optB88-vdW//rev-vdW-DF2 predicts that the reaction HCOOH* → HCO* + OH* on Ru(10-15) precovered with 2.4 Me-amd per nm² (1.69 nm² cell, Me-amd: N,N'-dimethylacetamidinate) (remark: the same calculation in rev-vdW-DF2 missed its lab check on clean surfaces' barriers; the clean surface's cell may differ in width) has an energy of the transition state less that on the clean surface, both relative to the gas of 0.24 eV.